DFT results

r2SCAN run on ZrGe [Fm-3m] finished: K0 = 116 GPa
r²SCAN+rVV10 run on Ba-Mg-Bi compound BaMg₂Bi₂ [I4/mmm], elements: metals (remark: another defect is cheaper) finished: lowest antisite pair formation energy = 3.76 eV
r2SCAN run on Pb₃SnO₈ (lead tin oxide) [Immm] finished: E_f = -1.18 eV per atom
r2SCAN run on Ta3Re3N [Fd-3m] finished: K0 = 316 GPa
r2SCAN run on Sc₃V₂Si₃ (scandium vanadium silicide) [P6₃/mcm] finished: calculated density = 4.00 g/cm3, decomposition energy ΔEd (compound minus competing phases) = 25 meV per atom, cohesive energy (E_coh) = 5.15 eV per atom, density of states at the Fermi energy = 0.29 per eV per atom
DD-RSH-CAM with spin-orbit coupling run on BaSrCaMgSi₂O₈ [P3m1] finished: calculated band-gap energy = 8.51 eV
PBEsol run on KCa2Au4 [I4/mmm], (110) surface finished: workfunction = 2.64 eV
r²SCAN+rVV10 run on Cs₈(SH)₄(SeH)₃F [Pm] finished: calculated band-gap energy = 3.64 eV